We ran r2SCAN meta-GGA on CaGe2O5 (No. 2) and found that its net magnetization is 0.00 Bohr magnetons per atom.
When a CdAlSbS(01-15) slab (No. 160) is calculated with r2SCAN+rVV10 (remark: may be polar), the γ_surf is 0.79 J m⁻².
We ran PBEsol+DMFT at 600 K with a fixed double counting, paramagnetic on FeRh4Ga5 (No. 123) and found that its energy gap from paramagnetic DMFT is 0.0 eV, its correlation-induced mass enhancement calculated with DMFT is 1.78, its Sommerfeld coefficient γ per formula unit from DMFT is 14.8 mJ/(mol K²), its maximum root-mean-square z component of the instantaneous local moment in DMFT is 1.98 Bohr magnetons and its long-time local moment from DMFT is 1.02 Bohr magnetons.
We ran r2SCAN+U on manganese(II) selenite (No. 62) and found that its enthalpy of formation is -1.44 eV atom⁻¹. Measurements on MnSeO3 (amorphous) find a formation enthalpy of -165.9 kcal/mol (298 K, solution calorimetry).
When Rb2Sr(SeO4)2 (No. 166) is calculated with HSE06 hybrid DFT, the calculated smallest direct band-gap energy E_g,dir is 6.07 eV.
When ScCo2 (No. 227) is calculated with r2SCAN+DMFT at 600 K with a fixed double counting, paramagnetic, the energy gap from paramagnetic DMFT is 0.0 eV. When it is measured, the band gap is 0 eV (MgCu2 type, a metal, no gap).
We ran r2SCAN+rVV10 on ThSe2Br2 (No. 2) and found that its density ρ is 5.60 g cm⁻³, its energy above the convex hull of competing phases is 16 meV atom⁻¹ and its cohesive energy of the solid is 4.55 eV atom⁻¹.
We ran r2SCAN meta-GGA on RaSi7P10 (P1) and found that its modulus of rigidity is 42 GPa and its tensile modulus is 103 GPa.
When rock-salt lithium bromide is calculated with CAM-B3LYP, the bandgap calculated with CAM-B3LYP is 9.29 eV. When LiBr (Fm-3m) is measured, the band gap is 7.6 eV (rock salt, mostly low-temperature values).
When ZrTaN (P4/nmm) is calculated with anisotropic Eliashberg theory in PBEsol, the anisotropic Eliashberg T_c is 2.7 K.
When AgAlSnSe4 (No. 82) is calculated with r2SCAN+rVV10, the enthalpy of formation is -0.58 eV atom⁻¹.
We ran r2SCAN meta-GGA on Si3As4 (No. 215) and found that its net magnetization is 0.00 Bohr magnetons per atom.
We ran r2SCAN meta-GGA on Tm4Mn4Sn7 (No. 139) (remark: 4f moments left out) and found that its maximum local moment m_max is 3.75 Bohr magnetons, its μ_0M is 0.00 T, its absolute value of the spin polarization at E_F is 0.00 % and its magnetic energy difference ΔE = E_other − E_FM (lowest-energy other order) is -39 meV per magnetic atom.
When Y6Co2Ga (Immm) is calculated with r2SCAN meta-GGA, the enthalpy of formation is -0.22 eV atom⁻¹.
We ran AFQMC on cohesion (with the RPA's size correction) on fluorite-type strontium difluoride and found that its atomisation energy per atom calculated with AFQMC is 5.368 eV atom⁻¹ and its relative correlation contribution to the cohesive energy is 24 %. As measured, it has a cohesive energy of 367.1 kcal/mol.
We ran r2SCAN meta-GGA on MgNiSnO4 (No. 91) and found that its enthalpy of formation is -1.98 eV atom⁻¹.
When TiV2O6 (Cm) is calculated with r2SCAN+U, the density ρ is 4.15 g cm⁻³ and the energy above the convex hull of competing phases is 87 meV atom⁻¹.
We ran r2SCAN meta-GGA on trisodium oxybromide antiperovskite and found that its net magnetization is 0.00 Bohr magnetons per atom.
We ran r2SCAN meta-GGA on a double perovskite Ba2CuOsO6(112) slab and found that its work function φ is 4.46 eV.
We ran r2SCAN+rVV10 on a chalcopyrite zinc germanium diphosphide(102) slab (No. 122) and found that its γ_surf is 1.08 J m⁻².
We ran HSE06+D3 on TlTmTe2 (No. 166) and found that its mean atomic volume is 31.8 A^3/atom.
When K2ZnSiTe4 (No. 121) is calculated with r2SCAN meta-GGA, the modulus of rigidity is 13 GPa and the tensile modulus is 32 GPa.
We ran derived from the RPA on the spins' coupling (on r2SCAN+U's orbitals) on Rb3MnO3 (No. 14) and found that its magnitude of the RPA energy difference between FM and the most stable non-FM spin configuration is 38 meV per magnetic atom.
We ran r2SCAN meta-GGA on Zr3S4 (No. 65) and found that its calculated VBM–CBM gap is 0.00 eV.
When FeCoAl2 (No. 123) is calculated with r2SCAN meta-GGA, the μ_0M (r2SCAN) is 0.21 T.
We ran a photovoltaic cell's simulation (drift-diffusion, with HSE06's gap and AMSET on r2SCAN+U's bands) on rutile titanium(IV) oxide (light: sun, lifetime: 1, gap: HSE06, bands: semilocal) and found that its solar cell efficiency is 0.411 %, its open-circuit photovoltage under sunlight is 2.28 V, its short-circuit photocurrent normalised to incident solar power is 3 mA/W and its fill factor (FF) under sunlight is 65 %.
We ran r2SCAN+rVV10 on Ga2SnGeSe6 (No. 43) and found that its enthalpy of formation is -0.49 eV atom⁻¹.
We ran r2SCAN meta-GGA on KAlTe2 (No. 140) and found that its net magnetization is 0.00 Bohr magnetons per atom.
We ran r2SCAN+rVV10 on Sr3SnS4 (No. 65) and found that its modulus of rigidity is 33 GPa and its tensile modulus is 83 GPa.
We ran r2SCAN meta-GGA on a Tm2Ni3In5(041) slab (No. 36) (no spin) and found that its γ_surf is 1.20 J m⁻².
When LaRh3B2 (No. 191) (compare: mixture) is calculated with PBEsol against the same mixture relaxed again, the formation energy with respect to competing phases (PBEsol) is -6 meV atom⁻¹.
When NiAs-type IrSn (P63/mmc) is calculated with the RPA on formation and cohesion (on r2SCAN's orbitals), the cohesive energy E_coh from ACFDT-RPA is 5.58 eV atom⁻¹.